DFT results

- anti-CdI2-type dititanium oxide: r²SCAN density ρ 5.11 g/cm^3, signed distance to the hull of all other phases (positive above) 6 meV atom⁻¹, crystal binding energy relative to isolated atoms 6.05 eV atom⁻¹, density of states at the Fermi energy 0.31 per eV per atom; vs experimental value: density = 5 g/cm³ (hexagonal, X-ray density)
- Ba3V4O13 in C2/c, La on Ba's site: the study of a defect in HSE06 (with r2SCAN's lattice and size correction) donor level below the CBM (HSE06) 1.02 eV, deepest defect energy level above the VBM or below the CBM, whichever is closer (DFT-HSE06) 1.02 eV
- Sr2Au3Ga in Cm, no. 8, non-spin-polarized: r²SCAN density ρ 9.53 g/cm^3, crystal binding energy relative to isolated atoms 3.52 eV atom⁻¹, density of states at the Fermi energy 0.555 per eV per atom
- AcPt2In in P63/mmc, no. 194: r²SCAN shear modulus μ 34 GPa, Young modulus 91 GPa
- LuMnSn2(11-1) slab in P21/m, no. 11: r²SCAN r2SCAN molecular adsorption energy of H2O -0.96 eV
- rutile ruthenium dioxide: r²SCAN maximum local magnetic moment 0.75 Bohr magnetons, magnetization 0.00 T, absolute spin polarisation at the Fermi level 0.00 %, energy change from FM to the most stable non-FM ordering -30.5 meV per magnetic atom
- MgPt5(111) slab in Cmmm, no. 65: r²SCAN surface energy per unit area 1.9 J m-2
- TmFe3Si2(30-31) slab in P6/mmm, no. 191: r²SCAN surface energy per unit area 2.1 J m-2
- Hf2TiO6 in Pbcn, no. 60, gap: HSE06, wavelength: 589, thickness: 500: r2SCAN with independent particles and HSE06's gap, at long wavelengths index of refraction n(λ → ∞) at the independent-particle level 2.13, zero-frequency birefringence at the independent-particle level 0.079
- Sr32TiV7N32 in P1, no. 1: r²SCAN formation energy from the elements -1.1 eV atom⁻¹
- Ag2PdF4 in I4/mmm, no. 139: HSE theoretical minimum vertical gap between the valence and conduction bands 3.73 eV, theoretical SOC-corrected band gap 3.21 eV
- boron carbide (B4C) in Cm, no. 8, (11-1) face: r2SCAN+rVV10 (remark: may be polar) surface energy per unit area 3.8 J m-2
- Cs6SI4(01-12) slab in R-3c, no. 167: r2SCAN+rVV10 surface energy per unit area 0.2 J m-2
- NiBeP in F-43m: r²SCAN theoretical band gap 0.0 eV
- Ba2Nb2O7 in P-1, no. 2, non-spin-polarized: r²SCAN volume per atom 19 Å³ per atom
- Ti3SiN2 in P63/mmc, no. 194: r2SCAN, harmonic r2SCAN-calculated lowest optical vibrational frequency at Γ (minus sign for imaginary modes) 93 cm⁻¹, max. phonon frequency at q = 0 (r2SCAN, without NAC) 593 cm⁻¹, lowest r2SCAN vibrational frequency among modes that double the unit cell (negative for an imaginary mode) 54 cm⁻¹, frequency of the most unstable phonon mode from r2SCAN (negative, or 0 if all modes are stable) 0 cm⁻¹, highest phonon frequency calculated with r2SCAN 606 cm⁻¹, ⟨ωph⟩ (r2SCAN) 361 cm⁻¹
- Ca7Ge3O2 in Cmmm: r²SCAN density ρ 3.41 g/cm^3, signed distance to the hull of all other phases (positive above) 122 meV atom⁻¹, crystal binding energy relative to isolated atoms 4.11 eV atom⁻¹, density of states at the Fermi energy 0.33 per eV per atom
- CoIn7Ga8Al16O48 in C2, no. 5: r²SCAN shear modulus μ 65 GPa, Young modulus 165 GPa
- Sc8FeCu2 in C2/m, no. 12: r²SCAN mean E_vac for a set of vacancies 1.68 eV
- BiIn2Se4I in Pnma, no. 62, interstitial gold (Au_i): the study of a defect in DD-RSH-CAM (with r2SCAN+rVV10's lattice and size correction) DD-RSH-CAM depth of the defect's deepest level from the nearer band edge 0.46 eV
- MnCu4In(21-30) slab in P63mc, no. 186: r²SCAN WF 4.3 eV
- Li2Sm2Zn15 in R-3m, no. 166: r²SCAN (remark: 4f moments left out) net magnetic moment μ 0.0 Bohr magnetons per atom
- Bi4SeS2 in R-3m: r2SCAN+D4, from the Fermi surface mean intraband plasma frequency 1.34 eV
- Y3Te2 in P-3m1, no. 164: r2SCAN+rVV10 shear modulus μ 25 GPa, Young modulus 64 GPa